## SrMgBiH (#129)
r2SCAN with spin–orbit coupling results
bandgap (r2SCAN, SOC included): 0.37 eV

## Cs$_2$PaF$_7$ (#15)
r2SCAN with spin–orbit coupling results
bandgap (r2SCAN, SOC included): 4.34 eV

## Pb$_7$Bi$_4$Se$_{13}$ (#12)
r2SCAN with spin–orbit coupling results
bandgap (r2SCAN, SOC included): 0.22 eV
lab value: band gap 0.29 eV (monoclinic)

## C15H15NO3 (P21)
r2SCAN with spin–orbit coupling results
bandgap (r2SCAN, SOC included): 3.97 eV